DFT results

| Formula | Case | Functional | Remark | Isotropic ¹³⁷Ba hyperfine coupling a [MHz] | Anisotropic ¹³⁷Ba hyperfine parameter b (A∥ = a + 2b) [MHz] |
|---|---|---|---|---|---|
| monoclinic hafnia | substitutional W impurity at the Hf site next to a substitutional Ba impurity at the Hf site, charge -1, spin 1/2, about C1 symmetry, nucleus: Ba with 8 O at 2.36 to 3.36 Å, part of the defect, 3.69 Å from the atom with the most spin | DFT-HSE06 | the isotropic part lacks core polarization | -2.73 | -0.85 |